HSE06+TS (on r2SCAN+U+rVV10's structures) gives Fe₉Si₁₃O₃₈H₉N (P1, No. 1) (scheme: MBD-FI, parts: layers) a HSE06+TS exfoliation energy of 10.3 meV/Å^2.
HSE06+TS (on r2SCAN+rVV10's structures) gives V₇CH₃Se₁₄ (P3, No. 143) (scheme: MBD-FI, parts: layers) a HSE06+TS exfoliation energy of 21.3 meV/Å^2.
HSE06+TS (on r2SCAN+rVV10's structures) gives InTe3 (P-3m1) (scheme: MBD-FI, parts: layers) a HSE06+TS exfoliation energy of 17.9 meV/Å^2.
HSE06+TS (on r2SCAN+rVV10's structures) gives VTeO₄F (P2₁, No. 4) (scheme: MBD-FI, parts: layers) a HSE06+TS exfoliation energy of 28.3 meV/Å^2.
HSE06+TS (on r2SCAN+rVV10's structures) gives disodium tin hexahydroxide (R3̄, No. 148) (scheme: MBD-FI, parts: layers) (remark: unreliable with an alkali metal) a HSE06+TS exfoliation energy of 45.7 meV/Å^2.
HSE06+TS (on r2SCAN+D4's structures) gives Li₂H₄TeO₆ (C2/m, No. 12) (scheme: MBD-FI, parts: layers) (remark: unreliable with an alkali metal) a HSE06+TS exfoliation energy of 95.2 meV/Å^2.
HSE06+TS (on r2SCAN+rVV10's structures) gives Na2H4TeO6 (C2/m) (scheme: MBD-FI, parts: layers) (remark: unreliable with an alkali metal) a HSE06+TS exfoliation energy of 70.4 meV/Å^2.
HSE06+TS (on r2SCAN+rVV10's structures) predicts that mercury(II) metavanadate (P1̄, No. 2) (scheme: MBD-FI, parts: layers) has a HSE06+TS exfoliation energy of 42.5 meV/Å^2.
HSE06+TS predicts that 3R-niobium(IV) sulfide (R3m, No. 160) (scheme: MBD-FI, parts: layers) has a HSE06+TS exfoliation energy of 37.8 meV/Å^2.
HSE06+TS (on r2SCAN+rVV10's structures) predicts that NiZnP₂S₆ (P2₁, No. 4) (scheme: MBD-FI, parts: layers) has a HSE06+TS exfoliation energy of 18.9 meV/Å^2.
HSE06+TS (on r2SCAN+rVV10's structures, with its gain from restacking) gives Al₃Co₂Te₈ (P3̄m1, No. 164) (scheme: MBD-FI, parts: layers) a HSE06+TS exfoliation energy of 23.5 meV/Å^2.
HSE06+TS (on r2SCAN+rVV10's structures) predicts that VTiSe₄ (P2/m, No. 10) (scheme: MBD-FI, parts: layers) has a HSE06+TS exfoliation energy of 31.9 meV/Å^2.
HSE06+TS (on r2SCAN+rVV10's structures) predicts that Sn₃Sb₂Te₃ (R3m, No. 160) (scheme: MBD-FI, parts: layers) has a HSE06+TS exfoliation energy of 38.7 meV/Å^2.
HSE06+TS (on r2SCAN+rVV10's structures, with its gain from restacking) predicts that Ta₂₄Li₅Se₄₉ (P3m1, No. 156) (scheme: MBD-FI, parts: layers) (remark: unreliable with an alkali metal) has a HSE06+TS exfoliation energy of 20.9 meV/Å^2.
HSE06+TS gives Sn₅Pb₅Se₉S (Cm, No. 8) (scheme: MBD-FI, parts: layers) a HSE06+TS exfoliation energy of 28.6 meV/Å^2.
HSE06+TS gives CdI2-type germanium disulphide (scheme: MBD-FI, parts: layers) a HSE06+TS exfoliation energy of 17.9 meV/Å^2.
HSE06+TS (on r2SCAN+rVV10's structures) predicts that B₉C₂N₉ (Cm, No. 8) (scheme: MBD, parts: layers) has a HSE06+TS exfoliation energy of 32.9 meV/Å^2.
HSE06+TS (on r2SCAN+rVV10's structures, with its gain from restacking) predicts that B₃C₂N₅ (P3m1, No. 156) (scheme: MBD-FI, parts: layers) has a HSE06+TS exfoliation energy of 98.2 meV/Å^2.
HSE06+TS (on r2SCAN+D4's structures) predicts that ZrPo₂ (P3̄m1, No. 164) (scheme: MBD-FI, parts: layers) has a HSE06+TS exfoliation energy of 31.1 meV/Å^2.
HSE06+TS (on r2SCAN+D4's structures) gives Hf₃ScCuGe₄Se₁₂ (P2₁, No. 4) (scheme: MBD-FI, parts: layers) a HSE06+TS exfoliation energy of 38.0 meV/Å^2.
HSE06+TS (on r2SCAN+rVV10's structures) gives Cs₁₂O₃Te₂ (R3̄m, No. 166) (scheme: MBD-FI, parts: layers) (remark: unreliable with an alkali metal) a HSE06+TS exfoliation energy of 53.5 meV/Å^2.
HSE06+TS (on r2SCAN+U+rVV10's structures, with its gain from restacking) gives MnCo₃Ag₃O₈ (P2/m, No. 10) (scheme: MBD-FI, parts: layers) a HSE06+TS exfoliation energy of 56.3 meV/Å^2.
HSE06+TS (on r2SCAN+D4's structures) gives Li3Zr2Ir4Te12 (P2/m) (scheme: MBD-FI, parts: layers) (remark: unreliable with an alkali metal) a HSE06+TS exfoliation energy of 42.8 meV/Å^2.